Simulation summary

AgPdY2 (Fm-3m, #225); WC; formation energy: -0.62 eV/atom
CuAg2SbSe4 (I-42m, #121); vdW-DF2; formation energy: -0.09 eV/atom
Sn3NO4F3 (R3); LDA (remark: doubtful: it includes the strain energy of another functional's geometry); formation energy: -1.55 eV/atom
In5NP3As (R3m, #160); PBEsol; formation energy: -0.05 eV/atom